monoclinic HfZrO4 (HZO) (#7), substitutional Pt impurity at the Hf site, M_tot = 0 μ_B at q = -2, M_tot = 1 μ_B at q = -3, metastable state at q = -2 | hybrid DFT (HSE06) (remark: it has rearranged away from the named sites; one charge is never the lowest (negative U); such barriers missed their lab check, and real ones can be far lower) | classical thermal barrier for electron capture from the 1D configuration-coordinate model, starting charge state -2 0.01 eV | Marcus electron-capture barrier, q = -2 0.01 eV
OH-terminated a-MoO3 (4.1 OH/nm²) as a model for molybdenum native oxide, reaction SiMe3(NMe2) → SiMe3* + NMe2* (SiMe3(NMe2) = (dimethylamino)trimethylsilane), A = 1.46 nm², P = 10 Pa | transition-state theory on HSE06-D3(BJ)//r2SCAN+rVV10 (remark: r2SCAN+rVV10 missed its lab check on sticking probabilities; a lower, reacted state exists; an electron probably moves on adsorption; one patch of a glass that a learned potential made; the adsorbed molecule is an ion; the product can fall back, so it assumes a further step that takes 1 s; with estimated vibrations) | log10(r_net / s⁻¹) per site at 150 °C, competing reactions neglected -9.0 | log10(r_net / s⁻¹) per site at 250 °C, competing reactions neglected -7.9 | log10(r_net / s⁻¹) per site at 350 °C, competing reactions neglected -7.1 | log10(r_net / s⁻¹) per site at 450 °C, competing reactions neglected -7.4
AlCl2(CO)⁺ + Cl + 2e⁻ channel in electron ionization of gaseous AlCl3(CO) | PBE0-D3(BJ)//ωB97X-D3(BJ) (remark: not checked against measurements) | 0 K thermochemical threshold energy 12.08 eV
slab model of the orthorhombic Pca21 HfO2 (101) surface (free-standing, 6 cation layers), c-axis polarization, 36 Å² cell, 3 H2O added to each surface, 1 H⁺ relocated from the positively poled to the negatively poled surface | r2SCAN on r2SCAN+rVV10 geometries (remark: not checked against measurements; sensitive to the arrangement of H) | vacuum level on the side the polarization points toward minus that on the opposite side -0.19 eV
native copper oxide modeled as Cu2O(100) with 5.6 bridging OH nm⁻², reaction Si(nPr)(OMe)3 → Si(nPr)(OMe)2* + OMe* (Si(nPr)(OMe)3 = trimethoxy(propyl)silane), A = 1.43 nm², P = 10 Pa | transition-state theory on rev-vdW-DF2//r2SCAN+rVV10 (remark: this method missed its lab check on sticking probabilities; a lower path may exist; a product has no bond to the surface, and might desorb; the product can fall back, so it assumes a further step that takes 1 s; with estimated vibrations) | log10(r_net / s⁻¹) per site at 150 °C, competing reactions neglected -8.4 | log10(r_net / s⁻¹) per site at 250 °C, competing reactions neglected -8.2 | log10(r_net / s⁻¹) per site at 350 °C, competing reactions neglected -9.6 | log10(r_net / s⁻¹) per site at 450 °C, competing reactions neglected -10.7
beta-silicon nitride, substitutional B impurity at the Si site, direction-averaged, q = -1, n_def = 1e20 cm⁻³, carrier-phonon scattering not included | r2SCAN + T-matrix and Boltzmann transport (remark: this method missed its lab check on dopants that give free carriers; the defect's scattering is probably a little low; this method makes the pure crystal's conductivity far too high) | defect contribution to the thermal resistivity at room temperature 0.99 m K/kW
reaction H2* + F* → HF* + H* on Si-terminated MnP-type RhSi(011) (axes b < a < c) | harmonic transition-state theory on RPBE//rev-vdW-DF2 (remark: a lower path, on which other bonds change too, may exist) | log10 of the forward rate constant in s⁻¹ at 200 °C, per site at unit coverages -7.4 | log10 of the forward rate constant in s⁻¹ at 300 °C, per site at unit coverages -4.5 | log10 of the forward rate constant in s⁻¹ at 400 °C, per site at unit coverages -2.5 | common logarithm of the rate constant of the back reaction in s⁻¹ per site, at 300 °C and unit coverages 6.8
gas-phase dissociative ionization e⁻ + P(tBu)Cl2 → P(tBu)Cl⁺ + Cl + 2 e⁻ | PBE0-D3(BJ)//ωB97X-D3(BJ) (remark: not checked against measurements) | 0 K thermochemical threshold energy 11.21 eV